Simulation summary

r2SCAN predicts that La2Pt6SbSi [No. 59] has a mean Bader basin volume (La) of 21.1 Å³, a mean Bader basin volume (Pt) of 22.6 Å³, a mean Bader basin volume (Si) of 9.5 Å³ and a mean Bader basin volume (Sb) of 21.9 Å³.
r2SCAN gives Na3Cr2PaSe6 [C2/m] a mean Bader basin volume (Na) of 9.5 Å³, a mean Bader basin volume (Cr) of 12.2 Å³, a mean Bader basin volume (Pa) of 20.1 Å³ and a mean Bader basin volume (Se) of 33.8 Å³.
r²SCAN+rVV10 predicts that Ag(C4H4N2)(NO2) [C2/c] has a mean Bader basin volume (Ag) of 19.2 Å³, a mean Bader basin volume (C) of 9.0 Å³, a mean Bader basin volume (O) of 14.9 Å³, a mean Bader basin volume (N) of 12.0 Å³ and a mean Bader basin volume (H) of 5.4 Å³.
r2SCAN predicts that Ni2Rh6V [No. 12] has a mean Bader basin volume (V) of 9.1 Å³, a mean Bader basin volume (Ni) of 10.7 Å³ and a mean Bader basin volume (Rh) of 14.4 Å³.